First-principles data

Calculations on a pair made of a substitutional C impurity at the O site and a substitutional C impurity at the O site in hafnia (Pca21) (charge -1, at a 4-fold site of O, C1 symmetry) with RPBE at r2SCAN's lattice yield a bond length C-C (at the defect) of 1.481 Å.